Calculated properties

| crystal | symmetry | method | cell volume per atom [Å³ per atom] |
|---|---|---|---|
| Mg2K2Si2O7 | P-31m | r²SCAN | 11.3 |